a-SiO2 slab with 4.1 surface OH per nm², reaction Ru(tmm)(CO)3 → Ru(tmm)(CO)2* + CO (Ru(tmm)(CO)3 = tricarbonyl(trimethylenemethane)ruthenium) at a full inhibitor layer of octylphosphonic acid (bound by OctPO3H2 + OH* → PC8H18O3* + H2O; 4.1 per nm²), 1.45 nm² slab cell, gas phase at 10 Pa
functional: transition-state theory on optB88-vdW//r2SCAN+rVV10
remark: not checked against measurements; from a constrained structure, not a true saddle; one patch of a glass that a learned potential made; the final products' energy is unknown; the slab has a lower form; with estimated vibrations
lg(r_net / s⁻¹) per site, competing pathways excluded, T = 150 °C: -70.6
lg(r_net / s⁻¹) per site, competing pathways excluded, T = 250 °C: -57.5
lg(r_net / s⁻¹) per site, competing pathways excluded, T = 350 °C: -48.5